Simulation summary

HSE06 ΔSCF on r2SCAN+rVV10 geometries gives a surface Hf atom (bonded to 5 O and N, and to O of the adsorbate; 1.3 Å below the adsorbate-free surface's top heavy atom) beside intact adsorbed H2O2 on aminated (001) surface of monoclinic HfO2 with 3.8 bridging NH2 and 3.8 bridging OH groups per nm² (coverage 0.95 per nm²) (remark: its lab check passed, but had no case like this; the surface is metastable, as it has a lower form; its calibration, in a metal, may not carry over; less sure for a transition metal in a compound) a binding energy E_b of the hafnium 4f7/2 level with respect to the vacuum level of the surface without adsorbates (calibrated to one measured line) of 20.61 eV.